DFT results

In2Ga2Al2SbN5 (space group C2) by PET-MAD-S 1.6 (machine-learned potential) → enthalpy of formation -0.36 eV per atom
HgZn5S4Te2 (space group R3) by PET-OMat-S (machine-learned potential) → enthalpy of formation -0.56 eV per atom
CO2 (space group Cmce) by r2SCAN+rVV10 → enthalpy of formation -1.40 eV per atom
NbVPt14 (space group Imm2) by DFT-PBEsol → enthalpy of formation -0.24 eV per atom
Cd3Zn3SSe5 (space group P3m1) by hybrid DFT (HSE06) → enthalpy of formation -0.78 eV per atom
ZrCoSi3 (space group Cmmm) by PET-OMat-S (machine-learned potential) → enthalpy of formation -0.63 eV per atom
Au2Nb2SeS5 (space group Cm) by LAK (remark: doubtful: it includes the strain energy of another functional's geometry) → enthalpy of formation -0.71 eV per atom
Ca3Au2Hg2Sb4 (space group P-3m1) by DFT (r2SCAN) → enthalpy of formation -0.67 eV per atom
CaPbF6 (space group R-3) by r2SCAN+D3(BJ) → enthalpy of formation -2.89 eV per atom
ZrPd2Sb (space group P63/mmc) by PET-OMat-S (machine-learned potential) → enthalpy of formation -0.70 eV per atom
Ca5PdCu4 (space group P4/mmm) by PET-OMAD-S (machine-learned potential) → enthalpy of formation -0.13 eV per atom
TmAgTe2 (space group P-421m) by MACE-MPA-0 (machine-learned potential) → enthalpy of formation -0.92 eV per atom
Cs2LaYO4 (space group P2/m) by hybrid DFT (HSE06) → enthalpy of formation -2.70 eV per atom
LaZnAl2Ga (space group I4mm) by PET-OMAD-S (machine-learned potential) → enthalpy of formation -0.44 eV per atom
Ag2Li2MoO4 (space group C2/m) by DFT-PBEsol → enthalpy of formation -1.34 eV per atom
PbZnSeTe (space group P2/m) by DFT-PBEsol → enthalpy of formation -0.31 eV per atom